Computed values

CdSnS3 (R3m), -1.5% uniaxial strain along [1-100] by PBE+D3(BJ) => mean transverse strain 0.652 %
hexagonal BaY$_2$Zr (No. 187), -1% uniaxial strain along [1-100] by PBEsol => mean transverse strain 0.288 %
tetragonal SrY$_2$Si$_2$ (No. 99), +1% uniaxial strain along [001] by PBE => mean transverse strain -0.341 %
Sr2NbTiO6 (P4/mmm), -1.6% uniaxial strain along [001] by PBE => mean transverse strain 0.342 %
wurtzite CdSe (No. 186), +0.5% uniaxial strain along [0001] by PBE => mean transverse strain -0.150 %
tetragonal PbTiO$_3$ (No. 99), +0.8% uniaxial strain along [110] by PBEsol => mean transverse strain -0.536 %
tetragonal ordered Sn$_{0.1}$Si$_{0.4}$Ge$_{0.5}$ (No. 119), -0.5% uniaxial strain along [110] by PBEsol => mean transverse strain 0.143 %
trigonal PtPdTe$_2$Se$_2$ (No. 156), +3% uniaxial strain along [11-20] by PBEsol => mean transverse strain -1.078 %
rhombohedral ordered MgSn$_{0.5}$Si$_{0.5}$O$_3$ (No. 146), +1.2% uniaxial strain along [0001] by PBE => mean transverse strain -0.168 %
wurtzite Si$_{0.5}$Ge$_{0.5}$, -3.6% uniaxial strain along [0001] by PBE => mean transverse strain 0.537 %
rhombohedral Rb$_3$Au$_3$Sb$_2$ (No. 166), -0.75% uniaxial strain along [0001] by PBE => mean transverse strain 0.306 %
tetragonal Ir$_5$Sn$_7$ (No. 107), +3% uniaxial strain along [001] by PBE => mean transverse strain -0.701 %
rhombohedral Li$_2$Co$_3$TaO$_8$ (No. 166), -1% uniaxial strain along [0001] by PBEsol => mean transverse strain 0.252 %
trigonal WMoC (No. 156), -3% uniaxial strain along [1-100] by PBEsol => mean transverse strain 0.795 %
tetragonal FeSe (No. 129), +3% uniaxial strain along [110] by rev-vdW-DF2 (remark: doubtful) => mean transverse strain -0.793 %
rhombohedral TiZr$_2$Al (No. 166), +1.6% uniaxial strain along [11-20] by PBE => mean transverse strain -0.571 %
Pb2TiSnO6 (P4mm), +1% uniaxial strain along [110] by rVV10 => mean transverse strain -0.777 %
tetragonal GaAl$_2$As$_3$ (No. 119), -1% uniaxial strain along [001] by PBEsol => mean transverse strain 0.333 %
InGaO3 (R3c), +0.8% uniaxial strain along [11-20] by PBEsol => mean transverse strain -0.265 %
BN (P-6m2), -1.5% uniaxial strain along [11-20] by rev-vdW-DF2 => mean transverse strain 0.156 %
hexagonal ZrN (No. 194), -1% uniaxial strain along [1-100] by PBE => mean transverse strain 0.220 %
monoclinic Hf$_2$Zr$_3$VN$_6$ (No. 5), +3% uniaxial strain along [010] by r2SCAN => mean transverse strain -0.806 %
trigonal CdZn$_2$Te$_3$ (No. 156), +1% uniaxial strain along [1-100] by PBE => mean transverse strain -0.281 %
tetragonal LuCoGa$_5$ (No. 123), -3% uniaxial strain along [001] by PBE => mean transverse strain 0.891 %